{"formula": "rhombohedral Hf2GaN", "sg": "R3m", "case": "neutral gallium on the hafnium site (site 1 of 2), 28-atom supercell", "xc": "r2SCAN+SOC", "density of states within about 0.4 eV of the Fermi energy [states/eV per atom]": 0.326}
{"formula": "hexagonal Hf4AuGaN2", "sg": "P-6m2", "case": "(11-20) surface, t_film = 8.0 Å", "xc": "DFT (PBEsol)", "electron work function [eV]": 3.45}
{"formula": "monoclinic Na3InP2O8", "sg": "C2/m", "case": "tin-for-phosphorus substitution, on 1 of 8 sublattice sites", "xc": "DFT-LDA", "net μ_spin per cell [μB]": 1.001, "maximum atom-resolved spin moment [μB]": 0.499}
{"formula": "tetragonal Sc5RuPd4", "sg": "P4/mmm", "case": "(110) surface, t_film = 4.6 Å", "xc": "r2SCAN meta-GGA", "electron work function [eV]": 3.56}
{"formula": "MgCdO2", "sg": "Pmmn", "case": "(010) surface, 6.7 Å film", "xc": "MS0", "remark": "doubtful: it includes the strain energy of another functional's geometry", "surface energy per unit area [J/m2]": 0.67}
{"formula": "cubic Ba2MgSbO6", "sg": "Fm-3m", "case": "manganese-for-antimony substitution, on 1 of 4 sublattice sites", "xc": "HSE06 hybrid DFT", "remark": "doubtful: the cells may be in different spin or electronic states, so their differences needn't come from the stated change", "density of states within about 0.4 eV of the Fermi energy [states/eV per atom]": 0.265}
{"formula": "tetragonal AgCuPS4", "sg": "I-4", "case": "germanium-for-phosphorus substitution, on 1 of 5 sublattice sites", "xc": "r2SCAN meta-GGA", "density of states within about 0.4 eV of the Fermi energy [states/eV per atom]": 0.604}
{"formula": "trigonal MgAs2O6", "sg": "P-31m", "case": "(11-20) surface, t_film = 9.6 Å", "xc": "r2SCAN+D3(BJ)", "electron affinity [eV]": 5.13}